Calculated properties

crystal & system & method & change in the cell's outward dipole (at the transition state, from the surface before the step) [e Å] & Hirshfeld charge of the reacting F atom (at the transition state) [e] & Hirshfeld charge of the reacting O atom (at the transition state) [e] & change in the cell's outward dipole (after the step, with any gaseous product gone, from the surface before the step) [e Å] \\
\hline
Si(111) surface with each topmost Si atom bonded to one H atom & etch step (*Si)SiH3 + HF(g) + H2O(g) → *SiH + H2O(g) + SiH3F(g) (HF breaking the last Si-Si back bond, with H2O as the proton's relay), 1.15 nm² slab model & r2SCAN+rVV10 & 0.10 & -0.15 & -0.09 & 0.00 \\